LiMn(PO4)(OH) in P-1
functional: r2SCAN
shear modulus G: 57 GPa
tensile modulus: 143 GPa

PrAu9Zn3 in C2/m
functional: r2SCAN
volume: 18.0 Å³/atom

tetragonal ordered Mg<sub>0.75</sub>Hg<sub>0.25</sub>Te in I-42m, temperature: 600, bands: hse06, carriers: holes, doping: 19
functional: AMSET without the carriers' screening of phonons (r2SCAN's bands fitted to HSE06's, with spin-orbit coupling)
hole mobility at 600 K (AMSET): 9 cm²/(V s)
AMSET hole mobility along the second-best axis at 600 K: 9 cm²/(V s)
relative contribution of polar optical phonons to hole scattering in the pure crystal at 600 K: 95 %
Fröhlich scattering rate for holes in the pristine material at 600 K: 218.7 per ps
μ<sub>h</sub> (p = 10¹⁹ cm⁻³, 600 K, AMSET): 9 cm²/(V s)
hole conductivity σ<sub>p</sub> from AMSET (10¹⁹ holes/cm³, 600 K): 14 S/cm

tetragonal Cs<sub>2</sub>HgGeTe<sub>4</sub> in I-42m
functional: r2SCAN+rVV10
magnetization M: 0.00 μB per atom

Mg3TeO6 in R-3
functional: G0W0 with the Bethe-Salpeter equation (from r2SCAN)
lowest direct exciton energy (G0W0+BSE): 5.72 eV
calculated electron–hole binding energy counted in the optical gap E<sub>opt</sub>: 0.94 eV

huntite-type YGa<sub>3</sub>(BO<sub>3</sub>)<sub>4</sub> in R32
functional: r2SCAN
calculated E<sub>g</sub>^dir: 5.80 eV

monoclinic BaC<sub>2</sub> in C2/c
functional: r2SCAN with the gap of HSE06, with independent particles
248 nm k value of the film: 0.31
refractive index n of the film at 248 nm: 2.26

(0001)-oriented rhombohedral SrAl<sub>2</sub>O(BO<sub>3</sub>)<sub>2</sub> surface in R-3c
functional: r2SCAN
remark: perhaps lowered by a distortion
γ<sub>surf</sub>: 0.90 J/m²